Crystal	Case	Functional	Minimum intra-cluster Co-Co bond length [Å]	d_min(O_surf) [Å]	net Bader charge of the cluster [e]	net spin magnetisation of the cluster by Hirshfeld partitioning [μ_B]	Cluster/support interaction energy with the isolated cluster kept at its adsorbed geometry (positive for attraction) [eV]
Co_3/h-La2O3(0001) (bare)	lowest-energy flat-lying configuration	r²SCAN+rVV10	2.25	1.86	0.21	5.2	4.26